Mg2Zr (space group I4/mmm, tetragonal) by r2SCAN => states at the Fermi level per eV per atom of its element (Zr 4d) 0.71
BaAg2Si2 (space group P4/nmm) by r2SCAN => plasma frequency 4.93 eV, rms Fermi velocity 6.87 ×10⁵ m/s, resistivity times mean free path 14.4 ×10⁻¹⁶ Ω m², lowest plasma frequency 3.58 eV, highest plasma frequency 5.48 eV, resistivity times mean free path along best axis 11.7 ×10⁻¹⁶ Ω m²
Fe2Ni3Rh4 (space group C2/m) by r2SCAN => field gradient Vzz (Fe) -1.10 ×10²¹ V/m², field gradient's asymmetry (Fe) 0.55
Rb2InNpBr6 (space group P2_1/c, monoclinic) by r2SCAN+rVV10 => magnetisation 0.12 T